First-principles data

According to transition-state theory on HSE06-D3(BJ)//r²SCAN+rVV10, the reaction C5H13O3Si* + H2 → C5H14O3Si + H* at a full inhibitor layer of trimethoxy(propyl)silane (bound by Si(nPr)(OMe)3 + H* → SiC5H13O2* + CH4O; 2.0 per nm²) on amorphous WO3 with 4.1 OH per nm² (a model of tungsten's native oxide) (1.46 nm² cell, gas at 10 Pa) (remark: r2SCAN+rVV10 missed its lab check on layers' densities and losses; one patch of a glass that a learned potential made; the adsorbed and transition states count from slightly different forms of the surface; the reference surface relaxed to a lower form) has a log10 of the net rate per site in s⁻¹, ignoring competing reactions (150 °C) of -22.0, a log10 of the net rate per site in s⁻¹, ignoring competing reactions (250 °C) of -17.3, a log10 of the net rate per site in s⁻¹, ignoring competing reactions (350 °C) of -14.2 and a log10 of the net rate per site in s⁻¹, ignoring competing reactions (450 °C) of -11.9.
According to r²SCAN+rVV10, a full inhibitor layer of 1-hexene (bound by BuCHCH2 → BuCHCH2*) on clean Mo(110) (lateral cell area 1.54 nm², 3.3 molecules per square nanometre) (remark: another form of the layer is likelier) has a mean length of the C-Mo bonds to the surface of 2.35 Å, a mean Bader charge of a molecule's largest adsorbed fragment of -0.81 e and a change in the cell's dipole moment from the uninhibited surface (positive if its positive end points outward) of 1.31 e Å.
According to r²SCAN+rVV10, the reaction C2H5O* + H2O → EtOH + OH* at a full inhibitor layer of ethanol (bound by EtOH + OH* → C2H5O* + H2O; 4.7 per nm²) on amorphous Ta2O5 with 4.7 OH per nm² (1.27 nm² cell) (remark: one patch of a glass that a learned potential made; the slab has a lower form) has a length of the new O-Ta bond in the product of 1.90 Å.
At the optB88-vdW//r²SCAN+rVV10 level, H2 adsorbed on β-Si3N4(0001) with 6.0 OH and 6.0 NH per nm², carrying the product of O-H* + Mo(NtBu)2(NMe2)2 → O-Mo(NtBu)2(NMe2)* + HNMe2 (simulation cell cross-section 1.50 nm²) (remark: not checked against measurements; the precursor's own reaction is doubtful; the slab has a lower form) shows a molecular adsorption energy (negative if bound) of -0.10 eV.
At the r²SCAN+rVV10 level, an inhibitor layer of butanethiol (bound by BuSH → C4H9S* + H*, opening a bond of the surface) on Si0.5Ge0.5(100), with OH on each dimer's Si and H on its Ge, on alternate sides of the row (1.22 nm² cell) (remark: this method missed its lab check on layers' densities and losses; this layer may not form) shows a reaction energy per added molecule (from 0 to 0.8 per nm²) of -0.94 eV.
At the transition-state theory on optB88-vdW//r²SCAN+rVV10 (no better than guessing on published processes) level, the initial uptake of bis(ethylbenzene)molybdenum with no inhibitor on uncovered Mo(110) versus uncovered amorphous Al₂O₃ (partial pressure of the precursor: 10 Pa) (remark: r2SCAN+rVV10 missed its lab check on sticking probabilities; first steps on ideal surfaces, not a film's selectivity; one patch of a glass that a learned potential made; the limits are for a further step that takes 1 s or no time; this approach missed its lab check on selectivity; uptake on Mo(110) may be too high; uptake on bare Al2O3 is rough) shows a lower limit of log10 of the uptake rate on Mo(110) over that on bare Al2O3 (250 °C) of 0.0 and a upper limit of log10 of the uptake rate on Mo(110) over that on bare Al2O3 (250 °C) of 2.8.
According to r²SCAN+rVV10, the reaction MoH2(C5H5)* + H2 → MoH3* + CpH on AlN(0001), with NH2 on three in four of the top Al atoms and NH3 on the rest, carrying the product of N-H* + MoCp2H2 → N-MoH2(C5H5)* + CpH (simulation cell cross-section 1.00 nm²) (remark: not checked against measurements; the polar slab has an unscreened field; the precursor's own reaction is doubtful) has a reaction energy (from the separated reactants to the adsorbed products) of -0.14 eV, a reaction energy (from the separated reactants to the separated products) of 2.18 eV and a desorption energy of the gaseous product of 2.32 eV.
At the optB88-vdW//r²SCAN+rVV10 level, a full inhibitor layer of (dimethylamino)trimethylsilane (bound by SiMe3(NMe2) → SiC5H14N* + ½ H2) on bare cubic-phase TaN(100) with a distortion (lateral cell area 1.54 nm², 1.9 molecules per square nanometre) (remark: r2SCAN+rVV10 missed its lab check on layers' densities and losses; its electronic state is in doubt) shows a mean reaction energy per molecule of -1.67 eV.
According to transition-state theory on r²SCAN+rVV10, the reaction MoO2Cl2 → MoO2Cl* + Cl* at a full inhibitor layer of p-toluidine (bound by toluidine → C7H8N* + ½ H2; 5.6 per nm²) on clean (100)-oriented TiN surface (cell footprint 1.78 nm², gas pressure set to 10 Pa) (remark: not checked against measurements; from a constrained structure, not a true saddle; the final products' energy is unknown; the inhibitors move aside, over an unknown barrier; with estimated vibrations) has a log10 of the net rate per site in s⁻¹, ignoring competing reactions (250 °C) of -36.3, a log10 of the net rate per site in s⁻¹, ignoring competing reactions (400 °C) of -28.7 and a log10 of the net rate per site in s⁻¹, ignoring competing reactions (550 °C) of -23.8.
At the optB88-vdW//r²SCAN+rVV10 level, the reaction SiH3(NSi2H6) → SiH3* + NSi2H6* at a full inhibitor layer of butanethiol (bound by BuSH → C4H9S* + ½ H2; 6.1 per nm²), less one molecule per cell, on clean W(110) (simulation cell cross-section 1.48 nm²) (remark: not checked against measurements; other bonds change too; the inhibitors move aside, over an unknown barrier; the reference layer relaxed to a lower form) shows a reaction energy (from the separated reactants to the adsorbed products) of -1.53 eV.
At the optB88-vdW//r²SCAN+rVV10 level, the reaction [C8H18O3P]H* + HfCp(NMe2)3 → [C8H18O3P]Hf(C5H5)(NMe2)2* + HNMe2 (HfCp(NMe2)3 = (cyclopentadienyl)tris(dimethylamido)hafnium) at a full inhibitor layer of octylphosphonic acid (bound by OctPO3H2 → PC8H18O3* + ½ H2; 5.7 per nm²) on clean Ru(0001) (simulation cell cross-section 1.57 nm²) (remark: not checked against measurements; a lower path may exist; a structure isn't fully relaxed; an inhibitor lifts off the surface, over an unknown barrier; from a constrained structure, not a true saddle) shows a transition-state energy (relative to the separated reactants) of 11.27 eV and an activation barrier (from the adsorbed state) of 11.96 eV.
At the transition-state theory on optB88-vdW//r²SCAN+rVV10 level, the reaction OH* + PhPO3H2 → C6H6O3P* + H2O (PhPO3H2 = phenylphosphonic acid) on methylated amorphous SiO2 (a model of SiOCH), with 2.8 Si-CH3 and 1.4 OH per nm² (1.45 nm² cell, gas at 10 Pa) (remark: r2SCAN+rVV10 missed its lab check on sticking probabilities; a higher saddle may lie on the way; one patch of a glass that a learned potential made; the slab may have a lower form) shows a Arrhenius activation energy of the reaction from the adsorbed state (250 °C) of 1.11 eV, a log10 of the rate constant of the reaction from the adsorbed state in s⁻¹ (250 °C) of 1.6, a log10 of the reverse rate constant in s⁻¹ (250 °C) of 6.9 and a log10 of the reaction probability per collision (250 °C) of -2.8.
According to transition-state theory on rev-vdW-DF2//r²SCAN+rVV10, the reaction C8H11O3Si* + H2 → C8H12O3Si + H* at a full inhibitor layer of trimethoxy(phenyl)silane (bound by SiPh(OMe)3 + H* → SiC8H11O2* + CH4O; 1.8 per nm²) on amorphous Al₂O₃ film surface with an areal OH density of 7.2/nm² (cell footprint 1.11 nm², gas pressure set to 10 Pa) (remark: r2SCAN+rVV10 missed its lab check on layers' densities and losses; one patch of a glass that a learned potential made; other bonds change too; the slab has a lower form; with estimated vibrations) has a Arrhenius activation energy of desorption of the gaseous product (250 °C) of 1.48 eV and a log10 of the rate constant of desorption of the gaseous product in s⁻¹ (250 °C) of 7.0.
At the rev-vdW-DF2//r²SCAN+rVV10 level, the reaction O-[C3H9Si]* + InMe3 → O-InMe2* + [C3H9Si]Me (InMe3 = trimethylindium) at a full inhibitor layer of (dimethylamino)trimethylsilane (bound by SiMe3(NMe2) + H* → SiC3H9* + C2H7N; 2.5 per nm²) on amorphous HfO₂ film surface with an areal OH density of 6.7/nm² (simulation cell cross-section 1.19 nm²) (remark: not checked against measurements; from a constrained structure, not a true saddle; one patch of a glass that a learned potential made) shows a transition-state energy (relative to the separated reactants) of 1.25 eV and an activation barrier (from the adsorbed state) of 1.59 eV.
According to rev-vdW-DF2//r²SCAN+rVV10, the reaction Ru(EtCp)2 → C14H17Ru* + H* (by C-H scission; Ru(EtCp)2 = bis(ethylcyclopentadienyl)ruthenium) at a full inhibitor layer of butylphosphonic acid (bound by BuPO3H2 + OH* → PC4H10O3* + H2O; 3.8 per nm²) on amorphous-like RuO₂ layer on Ru(0001) with 3.8 surface OH per nm² (modelling Ru's native oxide) (simulation cell cross-section 1.57 nm²) (remark: not checked against measurements; its electronic state is in doubt; one patch of a glass that a learned potential made) has a transition-state energy (relative to the separated reactants) of 2.07 eV, an activation barrier (from the adsorbed state) of 2.82 eV, a shift of the transition-state energy by the inhibitor (inhibited less uninhibited surface, each at its best site) of 2.26 eV and a reaction energy (from the separated reactants to the adsorbed products) of 1.86 eV.
At the transition-state theory on optB88-vdW//r²SCAN+rVV10 level, the reaction RuCp2 → Ru(C5H5)* + C5H5* (RuCp2 = bis(cyclopentadienyl)ruthenium) on amorphous MoO3 with 4.1 OH per nm² (a model of molybdenum's native oxide) (1.46 nm² cell, gas at 10 Pa) (remark: r2SCAN+rVV10 missed its lab check on sticking probabilities; a higher saddle may lie on the way; a lower path may exist; a structure isn't fully relaxed; an electron probably moves on adsorption; its electronic state is in doubt; one patch of a glass that a learned potential made; the adsorbed molecule is an ion; the path was followed in a higher electronic state; the saddle covers only part of the step; with estimated vibrations) shows a log10 of the rate constant of the reaction from the adsorbed state in s⁻¹ (250 °C) of -14.1.